HSE06 predicts that Zr₃O (P6₃22) (r2SCAN-relaxed structure) has an average carrier speed at the Fermi level of 3.23 ×10⁵ m/s. r²SCAN + SOC gives ZrPtAl (P-62c) (r2SCAN-relaxed structure) an average carrier speed at the Fermi level of 2.41 ×10⁵ m/s. HSE06 predicts that MoAl₁₂ (Im-3) (r2SCAN-relaxed structure) has an average carrier speed at the Fermi level of 7.01 ×10⁵ m/s. r2SCAN predicts that SrCd₂ (Imma) (r2SCAN-relaxed structure, a < b < c) has an average carrier speed at the Fermi level of 5.93 ×10⁵ m/s. r2SCAN gives HfNiGa (P-62m) (r2SCAN-relaxed structure) an average carrier speed at the Fermi level of 4.83 ×10⁵ m/s. PBEsol gives Cu2SnTe3 (Imm2) (r2SCAN structure, axes a < c < b) (remark: without dispersion, so weakly bound layers or chains may lie too far apart; it has a gap, or nearly one, in some functional, so may be no metal) an average carrier speed at the Fermi level of 4.00 ×10⁵ m/s. PBEsol predicts that Ir₅Sn₇ (I4mm) (r2SCAN-relaxed structure) has an average carrier speed at the Fermi level of 3.58 ×10⁵ m/s. r²SCAN + SOC gives LaAl₂Ge₂ (P-3m1) (r2SCAN-relaxed structure) an average carrier speed at the Fermi level of 7.23 ×10⁵ m/s. r²SCAN + SOC predicts that HgTl (Pm-3m) (r2SCAN structure) has an average carrier speed at the Fermi level of 11.7 ×10⁵ m/s. HSE06 gives LiZnGe (P-6m2) (r2SCAN-relaxed structure) an average carrier speed at the Fermi level of 9.29 ×10⁵ m/s. r2SCAN predicts that YPdTl (P-62m) (r2SCAN-relaxed structure) has an average carrier speed at the Fermi level of 4.73 ×10⁵ m/s. r2SCAN predicts that Pt₅SiSb (P4/mmm) (r2SCAN-relaxed structure) has an average carrier speed at the Fermi level of 4.78 ×10⁵ m/s. r²SCAN + SOC gives BaPt₂Ga₂ (P2₁/c) (relaxed using the r2SCAN functional, b the shortest axis and a the longest) an average carrier speed at the Fermi level of 3.65 ×10⁵ m/s. r2SCAN predicts that ScPt₂Si (Cmcm) (r2SCAN-relaxed structure, a < c < b) has an average carrier speed at the Fermi level of 6.39 ×10⁵ m/s. HSE06 predicts that cubic perovskite BaNbO₃ (r2SCAN-relaxed structure) has an average carrier speed at the Fermi level of 7.93 ×10⁵ m/s. LAK gives Heusler ScNi₂In (r2SCAN-relaxed structure) an average carrier speed at the Fermi level of 5.23 ×10⁵ m/s.